Calculated properties

Compound & Functional & Remark & Barrier height from the adsorbed reactant to the transition state [eV] \\
\hline
bond scission of adsorbed CH3CH2C(O)CHCCHCHCH that gives CH3CHC(O)CHCCHCHCH* and H* on ruthenium (0001) & r2SCAN+rVV10//rev-vdW-DF2 & the same calculation in rev-vdW-DF2 missed its lab check & 0.16 \\
scission of surface-bound Mo(CO)2(NO) into surface-bound Mo(CO)2 and NO on Mo(111) & rev-vdW-DF2 & this method missed its lab check & 0.34 \\